[GAM] Na2GeN2 (space group I4/mmm) (remark: doubtful): mean electronic relative permittivity = 3.845, long-wavelength refractive index (mean over directions) = 1.961
[DFT-PBEsol] Mg2CdO3 (space group Immm): mean electronic relative permittivity = 4.245, long-wavelength refractive index (mean over directions) = 2.060
[DFT-PBEsol] CaGa4O7 (space group C2/c): mean electronic relative permittivity = 3.424, long-wavelength refractive index (mean over directions) = 1.850
[DFT-PBEsol] ordered NaRbS0.5Se0.5 (space group P4mm): mean electronic relative permittivity = 4.087, long-wavelength refractive index (mean over directions) = 2.022